Simulation summary

When In₃₁TcO₃₁N in Cm, #8 is calculated with hybrid DFT (HSE06), the calculated Eg is 1.41 eV.

We ran hybrid DFT (HSE06) on In₂Ti₅O₁₂ in C2/m, #12 and found that its calculated Eg is 2.98 eV.

When Ca₃Cu₄WO₈ in R3̄m, #166 is calculated with hybrid DFT (HSE06), the calculated Eg is 2.22 eV.

We ran HSEsol on lithium pertechnetate (LiTcO₄) in F4̄3m, #216 and found that its calculated Eg is 5.31 eV.